Simulation summary

high-temperature BaO3Si, (001) slab, film 6.2 angstroms in thickness; PBEsol+D3; ionization potential 4.6 eV
intermetallic RhPd2In4 [I4/mmm], neutral In monovacancy, 28-atom supercell, referenced to the pure elements; HSE (remark: doubtful: it includes the strain energy of another functional's geometry); defect formation enthalpy ΔH_f 1.3 eV
Rh6Al2B [Fm-3m], (111) surface, 9.0 Å film; optB88-vdW (remark: doubtful); electronic density of states near the Fermi level (within about 0.2 eV) 0.704 states/eV per atom
SiGe [C2], neutral Ge vacancy (site 2 of 3), 30-atom cell; GGA-PBEsol; calculated E_gap (HOMO-LUMO) 0.000 eV
Ba2Mg3AlGe4 (barium magnesium aluminum germanide) [P-4m2], neutral Ba monovacancy, 30-atom supercell, referenced to the pure elements; HSE (remark: doubtful: it includes the strain energy of another functional's geometry); defect formation enthalpy ΔH_f 2.7 eV
As7Ga8P [Cm], Zn-for-Ga substitution (site 2 of 8), 1-in-16 replacement; r²SCAN; a 26.19 angstrom; b lattice parameter 3.974 angstrom; c 6.903 angstrom; average distance from the dopant site to its 4 nearest neighbors 2.426 angstrom; volume change per atom -0.237 %
Pt3Se5Te, Sb-for-Te substitution in a sheet, 1-in-4 replacement; HSE; calculated largest gap near E_F 1.313 eV; calculated E_gap (HOMO-LUMO) 0.000 eV
intermetallic TiPd4Au3 [I4/mmm], neutral H interstitial, 32 atoms per supercell; GGA-PBEsol; electronic density of states near the Fermi level (within about 0.4 eV) 0.505 states/eV per atom
intermetallic V4Cr3Ru [Pmmm]; PBEsol+SOC; calculated band gap 0.0 eV
TaWO4 (tantalum tungsten oxide) [Pmn21]; HSE; electronic density of states near the Fermi level (within about 0.4 eV) 0.207 states/eV per atom
Rh2WO6 (rhodium tungsten oxide) [P42/mnm], (001) slab, film 4.5 angstroms in thickness; r²SCAN; mean nearest-neighbour distance 1.900 angstrom; geometric slab thickness excluding atomic radii 2.857 angstrom; smallest interatomic separation 1.889 angstrom
In2SSe [P63mc]; HISS; calculated band gap 1.8 eV
intermetallic Ca2Pd2Ga [C2/c], (100) slab, film 9.5 angstroms in thickness; GGA-PBEsol; specific surface energy 1.0 J/m2
HfZrTi2Si8 (hafnium zirconium titanium silicide) [Pm], Ta-for-Ti substitution (site 1 of 2), 1-in-4 replacement; r²SCAN; a 7.206 angstrom; b lattice parameter 3.618 angstrom; c 7.327 angstrom; average distance from the dopant site to its 10 nearest neighbors 2.736 angstrom; volume change per atom 0.154 %
Cd3S3Te2Zn2 [Cm], Ga-for-Cd substitution (site 3 of 3), 1-in-9 replacement; DFT-LDA (remark: doubtful: the moment doesn't fit the electron count, so bands are partly filled on this k-mesh); calculated E_gap (HOMO-LUMO) 0.000 eV
Ti3TaAl2N2 (titanium tantalum aluminum nitride) [P3m1], neutral interstitial N, 32 atoms per supercell; HSE12; electronic density of states near the Fermi level (within about 0.4 eV) 0.296 states/eV per atom